DFT results

| Compound | Space group | Case | Theory | Remark | Result | experimental value |
|---|---|---|---|---|---|---|
| WMo$_3$C$_2$ | P2 | neutral Mo-site vacancy (site 1 of 3), 24 atoms/cell | HSE12s | - | electronic density of states near the Fermi level (within about 0.4 eV) 0.417 states/eV per atom | - |
| Ti$_3$CrRu$_4$ | P4/mmm | - | PET-OMat-S (machine-learned potential) | - | ΔH$_f$ -0.50 eV per atom | - |
| Mg$_4$IrPdGe$_2$ | P$\bar{6}$m2 | - | HSE06 | - | bulk modulus B$_0$ 98 GPa | - |
| Ti4MnSe8 | F-43m | (001) surface, 15.5 Å film | HSE06 | - | maximum site-projected spin moment 4.400 μ_B | - |
| KCdN$_3$O$_6$ | R3 | - | DD-RSH-CAM | - | computed widest band gap in the vicinity of the Fermi level 7.138 eV; computed energy separation between the highest filled and lowest empty states 7.138 eV | - |
| ZnO | I4cm | Mg atom occupying a Zn lattice site, 1 out of 16 | WC | - | computed widest band gap in the vicinity of the Fermi level 1.356 eV; computed energy separation between the highest filled and lowest empty states 1.356 eV | undoped ZnO (P63mc): band gap = 3.37 eV (300 K) |
| SrMg$_2$I$_6$ | - | Br atom occupying an I lattice site (next to 2 Mg and 1 Sr) in a sheet, 1 out of 18 | HSE06 | - | a 4.323 Å; b lattice parameter 22.92 Å; distance between the outermost atomic planes 3.638 Å; mean dopant–neighbour distance over the 3 closest atoms 2.860 Å; per-atom area change ΔA/A$_0$ -0.829 % | - |
| CsYSnCl6 | P312 | (11-20) surface, 7.2 Å film | LDA | doubtful: it includes the strain energy of another functional's geometry | surface energy per unit area 0.19 J m-2 | - |